Simulation summary

| Compound | Space group | System | Method | Remark | Result |
|---|---|---|---|---|---|
| L12 Fe<sub>3</sub>Ni(111) surface | - | 4.0 Å film | PBEsol | - | density of states N(E) averaged over approximately E<sub>F</sub> ± 0.2 eV 1.129 states/eV per atom; degree of spin polarisation around E<sub>F</sub> -72.41 %; maximum spin magnetic moment on a single atom 2.675 μ_B |
| CaNiGa<sub>6</sub> | P4/mmm | - | HLE17 | doubtful: the average over energy may be far from the value at the Fermi level itself, and can even change the other way | density of states N(E) averaged over approximately E<sub>F</sub> ± 0.4 eV 0.283 states/eV per atom |
| α-VIr | Cmmm | - | PBEsol | - | density of states N(E) averaged over approximately E<sub>F</sub> ± 0.2 eV 0.673 states/eV per atom; ⟨v<sub>F</sub>⟩ 2.787 10⁵ m/s |
| Pd<sub>6</sub>Au<sub>5</sub>Ag(001) surface | P2/m | 20.6 Å film | PET-MAD-S 1.6 (machine-learned potential) | - | surface energy σ 1.2 J/m2 |
| YWN<sub>3</sub> | Cmcm | - | PET-OMAD-S (machine-learned potential) | - | E<sub>f</sub> -1.1 eV/atom |
| HfGe<sub>2</sub>Si<sub>3</sub>N<sub>8</sub> | R-3m | Sn at the Si position, 1 in 6 | B1WC | - | calculated widest band gap in the vicinity of the Fermi level 2.222 eV; calculated energy separation between the highest filled and lowest empty states 2.222 eV |
| SrFeB | P4/nmm | La at the Sr position, 1 in 8 | HSE06 | - | density of states N(E) averaged over approximately E<sub>F</sub> ± 0.4 eV 0.359 states/eV per atom; degree of spin polarisation around E<sub>F</sub> 6.25 %; net spin magnetization integrated over the cell 11.42 μ_B; maximum spin magnetic moment on a single atom 1.616 μ_B |
| TaW<sub>2</sub>Mo(110) surface | F-43m | 11.2 Å film | PBEsol | - | surface energy σ 3.4 J/m2 |